DFT results

DFT (r2SCAN) run on trigonal HfTi₂Mo₃N₆ in P3m1, no. 156, (0001) in-plane biaxial strain of -0.8% finished: N(E) within ~0.4 eV of E_F = 0.376 states/eV per atom, strain energy per atom = 2.433 meV atom⁻¹, mean biaxial stress (tension positive) = -4.579 GPa
DFT (PBE) run on monoclinic Ti₄Ni₄GeSi₃ in Pm, no. 6 finished: N(E) within ~0.4 eV of E_F = 0.536 states/eV per atom
DFT (PBE) run on tetragonal NbZrCrN₃ in I4mm, no. 107, (001) in-plane biaxial strain of +1% finished: N(E) within ~0.4 eV of E_F = 0.408 states/eV per atom, strain energy per atom = 3.456 meV atom⁻¹, mean biaxial stress (tension positive) = 5.092 GPa
DFT (r2SCAN) run on tetragonal Cd₅Ge₃H in I4/mcm, no. 140 finished: N(E) within ~0.4 eV of E_F = 0.308 states/eV per atom
DFT (r2SCAN) run on trigonal PbGe₅C₂ in P3m1, no. 156 finished: N(E) within ~0.4 eV of E_F = 0.169 states/eV per atom
DFT (PBEsol) run on monoclinic TiMoN₂ in Cc, no. 9 finished: N(E) within ~0.4 eV of E_F = 0.392 states/eV per atom
DFT-LDA run on TaV2ReS8 in P2/m, on the lattice of TaW2ReS8 finished: N(E) within ~0.4 eV of E_F = 0.592 states/eV per atom
LAK run on ZrTi7Si8 in Pmmm finished: N(E) within ~0.4 eV of E_F = 0.511 states/eV per atom
DFT (r2SCAN) run on VNbC2 in R-3m finished: N(E) within ~0.4 eV of E_F = 0.443 states/eV per atom
DFT (PBE) run on orthorhombic HfVTi₂O₈ in Cmm2, no. 35 (remark: doubtful) finished: N(E) within ~0.4 eV of E_F = 0.281 states/eV per atom, spin polarization near the Fermi level = 92.98 %
DFT (PBEsol) run on tetragonal CoNi₄Si₁₀ in I4/mmm, no. 139 finished: N(E) within ~0.4 eV of E_F = 0.234 states/eV per atom
DFT (PBEsol) run on monoclinic Ta₂VNb₃C₆ in C2/m, no. 12, (100) in-plane biaxial strain of +1.5% finished: N(E) within ~0.4 eV of E_F = 0.404 states/eV per atom, strain energy per atom = 11.43 meV atom⁻¹, mean biaxial stress (tension positive) = 11.20 GPa
r2SCAN+D3(BJ) run on monoclinic W₃MoS₂Te₆ in Pm, no. 6, -2.4% strain applied along the [100] axis finished: N(E) within ~0.4 eV of E_F = 0.215 states/eV per atom, strain energy per atom = 6.897 meV atom⁻¹, uniaxial stress (tension positive) = -3.779 GPa
DFT (r2SCAN) run on monoclinic HfW₃O₈ in C2/m, no. 12 finished: N(E) within ~0.4 eV of E_F = 0.415 states/eV per atom
AM05 run on tetragonal LiPdGa₂ in P4/mmm, no. 123, ordered P4/mmm structure with 67% unlike-atom pairs finished: N(E) within ~0.4 eV of E_F = 0.335 states/eV per atom
DFT (r2SCAN) run on rhombohedral HfTi₄V₂N₇ in R3m, no. 160 finished: N(E) within ~0.4 eV of E_F = 0.515 states/eV per atom